Calculated properties

compound & symmetry & case & functional & computed bandgap [eV] \\
\hline
CoSeBr & C2/m & atomically thin sheet, 2 ML & r2SCAN+rVV10 & 1.1 \\